Computed values

- SiO$_{2}$ [P3$_{1}$21, No. 152], α-quartz structure, in uniaxial strain normal to (0001), lateral lattice held: r2SCAN true tensile stress (at 1.2% tensile strain) 1.29 GPa, true tensile stress (at 3% tensile strain) 3.08 GPa, true tensile stress (at 6% tensile strain) 5.96 GPa, true tensile stress (at 9% tensile strain) 8.69 GPa, true tensile stress (at 12% tensile strain) 14.1 GPa, true tensile stress (at 13.5% tensile strain) 17.3 GPa
- TiSi$_{2}$ [Fddd, No. 70], C54 structure, axes b < a < c, in tension along [100], other stresses relaxed: RPBE true tensile stress (at 12.5% tensile strain) 19.2 GPa, true tensile stress (at 12.8% tensile strain) 18.9 GPa, true tensile stress (at 13.1% tensile strain) 17.4 GPa, true tensile stress (at 13.8% tensile strain) 15.9 GPa, true tensile stress (at 15% tensile strain) 13.2 GPa
- C [Fd-3m], ordered alloy with Sn on 1 of 16 C sites, neutral C15Sn cell of symmetry F-43m, in tension along [111], other stresses relaxed: RPBE true tensile stress (at 6.2% tensile strain) 13.0 GPa, true tensile stress (at 7.5% tensile strain) 9.31 GPa
- TaN [P-6m2], WC-type structure, in tension along [0001], other stresses relaxed: PBEsol true tensile stress (at 15% tensile strain) 85.3 GPa
- Mo [Im$\bar{3}$m, No. 229], in tension along [210], other stresses relaxed: RPBE true tensile stress (at 12.5% tensile strain) 23.8 GPa, true tensile stress (at 15% tensile strain) 23.2 GPa
- MoSi2 [I4/mmm], C11b structure, in uniaxial strain normal to (110), lateral lattice held: r2SCAN true tensile stress (at 1.2% tensile strain) 5.37 GPa, true tensile stress (at 3% tensile strain) 12.5 GPa, true tensile stress (at 6% tensile strain) 22.2 GPa, true tensile stress (at 9% tensile strain) 29.4 GPa
- AlN [P63mc], ordered alloy with C on 1 of 8 N sites, wurtzite structure, neutral Al8N7C cell of symmetry Cm, in tension along [0001], other stresses relaxed: RPBE (remark: the cell distorts with no load, and only one orientation of that was followed) true tensile stress (at 14.2% tensile strain) 33.7 GPa, true tensile stress (at 15% tensile strain) 33.7 GPa, true tensile stress (at 15.6% tensile strain) 33.2 GPa, true tensile stress (at 16.2% tensile strain) 32.3 GPa
- InP [F$\bar{4}$3m, No. 216], under a constant hydrostatic pressure of 8 GPa, in tension along [100], other stresses relaxed, stress and strain counted from the hydrostatic state: PBEsol true tensile stress (at 15% tensile strain) 11.4 GPa, true tensile stress (at 17.5% tensile strain) 13.8 GPa
- GaAs [F$\bar{4}$3m, No. 216], ordered alloy with Si substituting for 1 of 8 Ga atoms, neutral Ga7SiAs8 cell of symmetry F-43m, in tension along [111], other stresses relaxed: RPBE true tensile stress (at 15% tensile strain) 8.74 GPa, true tensile stress (at 17.5% tensile strain) 8.48 GPa
- GaN [P6$_{3}$mc, No. 186], ordered alloy with Al substituting for 1 of 4 Ga atoms, wurtzite structure, neutral Ga3AlN4 cell of symmetry P3m1, Al fills whole (0001) planes, in tension along [0001], other stresses relaxed: r2SCAN true tensile stress (at 1% tensile strain) 3.65 GPa, true tensile stress (at 2.5% tensile strain) 9.12 GPa, true tensile stress (at 5% tensile strain) 17.8 GPa, true tensile stress (at 7.5% tensile strain) 25.6 GPa, true tensile stress (at 10% tensile strain) 31.8 GPa, true tensile stress (at 12.5% tensile strain) 35.5 GPa
- Al [Fm$\bar{3}$m, No. 225], in tension along [100], other stresses relaxed: r2SCAN true tensile stress (at 15% tensile strain) 11.2 GPa, true tensile stress (at 17.5% tensile strain) 12.2 GPa
- Ge [Fd-3m], in uniaxial strain normal to (111), lateral lattice held: r2SCAN true tensile stress (at 18% tensile strain) 14.2 GPa, true tensile stress (at 19.5% tensile strain) 14.1 GPa, true tensile stress (at 21% tensile strain) 13.2 GPa